Computed values

With r2SCAN+rVV10, we obtain for GeBi$_2$Se$_4$ (R3m, no. 160) a mean electron effective mass of 0.57 electron masses.
With DFT (LDA), we obtain for Sn$_4$CaSrBa$_2$O$_{12}$ (I4/mmm, no. 139) a mean electron effective mass of 0.21 electron masses.
With vdW-DF-cx, we obtain for a 2D form of ordered WSe$_{1.5}$Te$_{0.5}$ (C2/m, no. 12) (2 layers) a mean electron effective mass of 0.51 electron masses.
Calculations on ZrSSe (P3m1) with PBE+D3(BJ) yield a mean electron effective mass of 0.51 electron masses.